Simulation summary

Task: estimate the transition-state theory on optB88-vdW//r2SCAN+rVV10 result for tetrakis(ethylmethylamido)hafnium adsorbed on a-SiO2 surface terminated by 4.1 Si-CH3 nm⁻² (1.45 nm² cell) (remark: not checked against measurements; one patch of a glass that a learned potential made; the slab may have a lower form).
Answer: Arrhenius activation energy of molecular desorption at 250 °C 1.11 eV, log10 of the molecular desorption rate constant in s⁻¹ at 150 °C 6.0, log10 of the molecular desorption rate constant in s⁻¹ at 250 °C 8.5, log10 of the molecular desorption rate constant in s⁻¹ at 350 °C 10.2 and log10 of the molecular desorption rate constant in s⁻¹ at 450 °C 11.4

Q: What does transition-state theory on ωB97M-V//r2SCAN+rVV10 give for diethylzinc adsorbed on a full inhibitor layer of butanethiol (bound by BuSH + OH* → C4H9S* + H2O; 3.3 per nm²) on a-HfO2 slab with 6.7 surface OH per nm² (1.19 nm² cell) (remark: not checked against measurements; one patch of a glass that a learned potential made; with estimated vibrations)?
A: The Arrhenius activation energy of molecular desorption at 250 °C is 0.77 eV, the log10 of the molecular desorption rate constant in s⁻¹ at 150 °C is 9.2, the log10 of the molecular desorption rate constant in s⁻¹ at 250 °C is 10.9 and the log10 of the molecular desorption rate constant in s⁻¹ at 350 °C is 12.1.